Computed values

compound  system  method  remark  result
In-Nb co-doped m-HfO2 (P21/c), 6.25 cat% In and 6.25 cat% Nb  stress-free, Hf28In2Nb2O64 SQS supercell, one configuration  r2SCAN+rVV10  -  effective coordination number of In 6.5; mean bond length of In 2.186 Å; effective coordination number of Hf 6.7; mean bond length of Hf 2.125 Å; effective coordination number of Nb 6.5; mean bond length of Nb 2.043 Å
monoclinic (P21/c) HfO2 with In on 3.12% of the cation sites and Nb on 3.12% of the cation sites  stress-free, one quasi-random Hf30InNbO64 cell  r2SCAN+rVV10  -  effective coordination number of In 6.6; mean bond length of In 2.189 Å; effective coordination number of Hf 6.7; mean bond length of Hf 2.125 Å; effective coordination number of Nb 6.5; mean bond length of Nb 2.042 Å
12-formula-unit anatase TiO2 cell containing 2 In_Ti and 1 oxygen vacancy (V_O)  space group P1, fully optimized lattice, most stable atomic arrangement found  r2SCAN+rVV10  not checked against measurements  effective coordination number of In 5.8; largest displacement of In from its ideal site 0.19 Å; largest displacement of O from its ideal site 0.62 Å
rutile TiO2 with 1 In for Ti and 1 interstitial Li in 8 formula units  lowest arrangement found, stress-free, space group P1  r2SCAN+rVV10  not checked against measurements  effective coordination number of In 6; largest displacement of In from its ideal site 0.01 Å; largest displacement of O from its ideal site 0.27 Å; mean bond length of Li 1.935 Å; shortest bond of Li 1.825 Å; effective coordination number of Li 5
layered hexagonal polymorph of AlN (kept unbuckled) with indium on 25% of all metal sites (those of one basal plane filled before the adjacent plane is started)  no applied stress or strain, modeled with an Al36In12N48 cell  r2SCAN+rVV10  -  effective coordination number of In 3.8; mean bond length of In 2.026 Å; effective coordination number of Al 4.6; mean bond length of Al 1.998 Å; effective coordination number of N 4.4; mean bond length of N 2.005 Å
rutile cell of 8 TiO2 formula units with substitution of 2 In for Ti and 2 F for O  lowest arrangement found, stress-free, space group Amm2  r2SCAN+rVV10  not checked against measurements  effective coordination number of In 6; largest displacement of In from its ideal site 0.07 Å; largest displacement of F from its ideal site 0.00 Å; largest displacement of O from its ideal site 0.16 Å
antipolar orthorhombic (Pbca) HfO2 with In on 18.8% of the cation sites and compensating vacancies on 4.69% of the O sites  stress-free, one quasi-random Hf26In6O61 cell  r2SCAN+rVV10  -  effective coordination number of In 6.0; mean bond length of In 2.181 Å; effective coordination number of Hf 6.6; mean bond length of Hf 2.124 Å; effective coordination number of O 3.4; mean bond length of O 2.133 Å
rutile TiO2 with 1 In for Ti and 1 interstitial H in 8 formula units  lowest arrangement found, stress-free, space group P1  r2SCAN+rVV10  not checked against measurements  effective coordination number of In 6; largest displacement of In from its ideal site 0.03 Å; largest displacement of O from its ideal site 0.23 Å; mean bond length of H 0.980 Å; shortest bond of H 0.980 Å; effective coordination number of H 1
antipolar Pbca-Hf0.5Zr0.5O2 with 12.5% of the host cations replaced by indium and 12.5% by tantalum  stress-free, Hf12Zr12In4Ta4O64 SQS supercell, one configuration  r2SCAN+rVV10  -  effective coordination number of In 6.8; mean bond length of In 2.202 Å; effective coordination number of Hf 6.8; mean bond length of Hf 2.135 Å; effective coordination number of Zr 6.8; mean bond length of Zr 2.145 Å
perovskite SrTiO3 with 2 In substituting for Ti and 1 O vacancy per 8 formula units  space group P1, fully optimized lattice, most stable atomic arrangement found  r2SCAN+rVV10  not checked against measurements  effective coordination number of In 5.4; largest displacement of In from its ideal site 0.09 Å; mean bond length of Ti 1.934 Å; shortest bond of Ti 1.779 Å; effective coordination number of Ti 5.5; largest displacement of Ti from its ideal site 0.21 Å
P21/c HfO2 with 6.25% of the cations replaced by In, charge-balanced by O vacancies at 1.56% site concentration  film constrained in plane to the (111) net of the polar phase, biaxially strained by +2%, own lowest-energy orientation, alloy modeled by one Hf30In2O63 SQS  r2SCAN+rVV10  -  effective coordination number of In 6.0; mean bond length of In 2.167 Å; effective coordination number of Hf 6.6; mean bond length of Hf 2.121 Å; effective coordination number of O 3.4; mean bond length of O 2.121 Å
perovskite SrTiO3 with 2 In for Ti and 1 O vacancy in 4 formula units  lowest arrangement found, stress-free, space group Cm  r2SCAN+rVV10  not checked against measurements  effective coordination number of In 5; largest displacement of In from its ideal site 0.25 Å; mean bond length of Ti 1.883 Å; shortest bond of Ti 1.810 Å; effective coordination number of Ti 4.6; largest displacement of Ti from its ideal site 0.27 Å
anatase TiO2 with 1 In for Ti and 1 F for O in 8 formula units  lowest arrangement found, stress-free, space group Cmm2  r2SCAN+rVV10  not checked against measurements  effective coordination number of In 5.6; largest displacement of In from its ideal site 0.03 Å; largest displacement of O from its ideal site 0.33 Å; largest displacement of F from its ideal site 0.53 Å
anatase TiO2 with 2 In for Ti and 1 O vacancy in 8 formula units  lowest arrangement found, stress-free, space group P1  r2SCAN+rVV10  not checked against measurements; the anatase cell is probably only metastable; the anatase cell is partly reconstructed  effective coordination number of In 6; largest displacement of In from its ideal site 0.62 Å; largest displacement of O from its ideal site 1.39 Å
In,Ta:Hf0.5Zr0.5O2, orthorhombic Pbcn, 3.12% In + 3.12% Ta on cation sites  stress-free, Hf15Zr15InTaO64 SQS supercell, one configuration  r2SCAN+rVV10  -  effective coordination number of In 5.9; mean bond length of In 2.152 Å; effective coordination number of Hf 5.8; mean bond length of Hf 2.080 Å; effective coordination number of Zr 5.8; mean bond length of Zr 2.096 Å
Pca2₁ HfO2 with In on 3.12% and Ta on 3.12% of the cation sites  stress-free, Hf30InTaO64 SQS supercell, one configuration  r2SCAN+rVV10  -  effective coordination number of In 6.7; mean bond length of In 2.196 Å; effective coordination number of Hf 6.8; mean bond length of Hf 2.131 Å; effective coordination number of Ta 6.6; mean bond length of Ta 2.046 Å